We ran r²SCAN+rVV10 on the band of the antisymmetric C-H stretch of CH3 bonded to Si (4 modes per cell) at the reacting site after the step O-H* + SiMe3(NC4H8) → O-SiMe2(NC4H8)* + CH4 on α-cristobalite SiO2(101) with 4.9 single silanols per nm² (1.6 nm² cell) (remark: the product may have lower forms) and found that its avg. bond length (stretching bonds) is 1.094 angstrom and its Cartesian interatomic force constant along the bond is 30.2 eV/Å².